formula; system; method; remark; isotropic HFCC (75As) of the atom with the largest spin population, charge state +1 [MHz]
Si on Ga's site with added H near the interface of Al2O3 on cation-terminated In0.5Ga0.5As(001); 3.7 Å inside In0.5Ga0.5As from interface 1, the cation-terminated top In0.5Ga0.5As (001) surface capped by Al2O3; HSE; "one site in one model; this method missed its lab check"; 188.0
Si(001)/Si4O5N2 interface; Si dangling bond (backed by three Si, a model of the Pb1 centre) with As in place of the Si near the interface, depth in Si = 1.1 Å, relative to interface 2; HSE; "one site in one model; this method missed its lab check"; -4.2